Calculated properties

Si–Si bond rupture in aqueous medium with HF$_{2}$⁻ as the etching species (silicon represented by the cluster SiH$_{2}$(SiH$_{3}$)–SiH$_{3}$), extra explicit waters: 6, etchant: 1 M, mechanism: associative by ωB97M-V/SMD//B3LYP-D4 (remark: this method missed its lab check; no saddle was found, so a constrained structure stands in for it) → electronic energy of the second transition state relative to the separated reactants (Si-Si breaks and H transfer) 79.5 kJ/mol, electronic energy of the third transition state relative to the separated reactants (Si-F forms and H transfer) 73.9 kJ/mol
the reaction MoCl4(g) + 6 Si2Cl6(g) → MoSi2(s) + 10 SiCl4(g) by rev-vdW-DF2 (remark: this method missed its lab check, putting depositions too far uphill) → electronic reaction energy -4.43 eV, reaction free energy with each gas at 1 bar (200 °C) -5.76 eV, reaction free energy with each gas at 1 bar (300 °C) -5.99 eV, reaction free energy with each gas at 1 bar (400 °C) -6.21 eV
W-for-Si substitution near the SiO$_{2}$/Si$_{3}$N$_{4}$ interface, interface 2, depth 1.2 Å into a-SiO$_{2}$, CN(N) = 1, CN(O) = 3 by HISS (remark: one site in one model; includes a wider rearrangement of the stack; not converged with the cell's size; the same calculation in HSE06 missed its lab check) → effective correlation energy U (charge -1) -0.06 eV
cassiterite (stannic oxide), Cd dopant on a Sn site, charge-state-specific ground-state geometry by HSE06 (remark: not checked against measurements) → relaxation volume (charge 0) 4.0 Å³
gas-phase reaction Hf(CH3)2Cp2 + SiCl(OSiH3)3 → Hf(CH3)2CpCl + Si(OSiH3)3(cyclo[CHCHCHCHCH]), second reactant: a molecular model of a chloride; surface modeled: silica by ωB97X-D3(BJ) → transition-state entropy at 298 K and 1 bar (relative to the separated reactants, singlet path, step 2 of 2) -229.0 J/(mol K), zero-point contribution to the transition-state enthalpy (relative to the separated reactants, singlet path, step 2 of 2) 2.6 kJ/mol
amorphous ternary oxide containing gallium and zinc in a mole ratio of 5 to 1, Ga atom (bonded to 4 O; 3.99 Å from the defect) at an O vacancy holding one H (charge -1; as H on metal; the missing O was bonded to 2 Ga and 1 Zn; nearest metals Ga at 1.6 Å, Ga at 1.6 Å, Zn at 2.3 Å, Ga at 2.9 Å and Ga at 3.1 Å) by LAK on r2SCAN geometries (remark: such values missed their lab check; a learned potential made the glass; metals trap two of the electrons) → quadrupole coupling C_Q of ⁷¹Ga -15.4 MHz
reaction in which aqueous H$_{2}$O$_{2}$ retains its O–O bond while splitting the Ti–N bond of a TiF$_{3}$-NHTi(OH)$_{3}$ cluster mimicking an oxidized titanium nitride surface, 1 M etchant, 3 more waters treated explicitly, bond from the metal to the incoming group forms first by r2SCAN-D4/SMD//B3LYP-D4 (remark: this method missed its lab check; includes the metal's uptake of water; the metal may hold too few waters; forms with a further bridge, which can be much lower, were left out) → Gibbs energy of the third intermediate relative to the separated reactants (with the bond whole and a new group other than water on the metal, 25 °C) -116.7 kJ/mol, Gibbs energy of the fourth transition state relative to the separated reactants (Ti-N breaks, 25 °C) -99.1 kJ/mol, Gibbs energy of the product complex relative to the separated reactants (25 °C) -185.4 kJ/mol
amorphous As2Se3, one NO molecule, at one cell's bottleneck, centred 1.89 Å from the nearest atom of the undisturbed glass, closest contact N to As 2.17 Å by PBE0-D3(BJ) on r2SCAN+rVV10 geometries (remark: not checked against measurements; a learned potential made the glass; the search can miss sites where the gas takes an electron or reacts; what the saddle joins is unconfirmed; the gas is partly an ion, which semilocal DFT favours) → barrier to permeation (highest point of the easiest path through the glass, relative to the free gas) 0.72 eV, barrier to diffusion (highest point of the easiest path through the glass, relative to the lowest site) 0.94 eV
monoclinic zirconium oxide, Sc dopant on a Zr site adjacent to a Ti dopant on a Zr site, charge 0, spin 1/2, about C1 symmetry, nucleus: O with 2 Zr at 2.05 to 2.07 Å and 1 Sc at 2.12 Å, 2.69 Å from the atom with the most spin by HSE06 (remark: a lower, rearranged state exists) → isotropic ¹⁷O hyperfine coupling a -8.33 MHz, axial ¹⁷O hyperfine coupling b (A∥ = a + 2b) -9.00 MHz, quadrupole coupling eQVzz/h of ¹⁷O 1.01 MHz, field-gradient asymmetry η 0.46, net spin on the atom (in its Voronoi cell) 0.051 electrons, net s spin on the atom (in its PAW sphere) 0.001 electrons
BP (F-43m) with Ge on 6.25% of the B sites (2.7×10²¹ cm⁻³), periodic array of neutral dopants, at the undoped r2SCAN lattice, no spin-orbit coupling by LAK on r2SCAN geometries (remark: the same calculation in HSE06 missed its lab check) → computed change in the band gap on doping (between the host-like band edges) -0.201 eV
RuAl (ruthenium aluminide) (Pm$\bar{3}$m), Ru-site Si at the (110) generalized stacking fault, at the energy maximum along the [001] slip path, by r²SCAN (remark: this method probably overstates the magnetism) → magnetic moment of Si (on the site nearest the fault plane) 0.00 μB, magnetic moment of Si (far from the fault) 0.00 μB
ferroelectric LN, Sn dopant on a Nb site by r2SCAN with HSE06 band edges (remark: a charge may not be stable; the host's gap is unsure; the carriers probably lie mostly on the host's atoms; this method missed its lab check) → transition level above valence band (+2/+1) 0.98 eV, transition level below conduction band (+2/+1) 4.05 eV
HCHO* → HCO* + H* on Mo(110) already carrying 10.7 × 10¹⁴ O adatoms/cm², cell cross-section 1.12 nm^2 by harmonic transition-state theory on RPBE//rev-vdW-DF2 (remark: the layer rearranges into a lower form than its reference; the layer has a lower arrangement that the search missed) → log10 of the backward rate constant in s⁻¹ (300 °C, per site at unit coverages) 4.3
4H-silicon carbide, Si-on-C antisite adjacent to O at an interstitial site, 4H polytype, charge -2, on the C site with 4 Si at 1.88 to 1.90 Å, atom: C with 4 Si at 1.80 to 1.95 Å and 1 O at 2.33 Å, 2.3 Å from the defect by HSE06 ΔSCF on r2SCAN geometries (remark: such values missed their lab check) → core-level C 1s binding-energy shift (relative to the same site in the perfect crystal) -1.53 eV, core-level C 1s binding-energy shift (relative to the mean over C's sites in the perfect crystal) -1.50 eV
the reaction CH3OH* → CH3O* + H* on Ru(10-15) precovered with 1.8 PhEt per nm², 1.69 nm² cell, PhEt: ethylbenzene by harmonic transition-state theory on RPBE//rev-vdW-DF2 (remark: any barrier to entering the layer is left out) → log10 of the reaction probability per collision from the gas (300 °C, if the layer doesn't block it) -5.7
gas-phase reaction Ru(C2H5)Cp(CO) + Si(NH2)(OSiH3)3 → RuH(NHSi(OSiH3)3)(C2H5)Cp(CO), second reactant: a molecular model of an amino group on oxide; surface modeled: silicon oxynitride by ωB97X-D3(BJ) (remark: a species has a lower, rearranged form) → H-N distance (broken bond, in the product) 2.26 Å, H-N Mayer bond order (broken bond, in the product) 0.00, Ru-H distance (new bond in the product) 1.57 Å, Ru-H Mayer bond order (new bond in the product) 0.75, Ru-N distance (new bond in the product) 2.06 Å, Ru-N Mayer bond order (new bond in the product) 0.67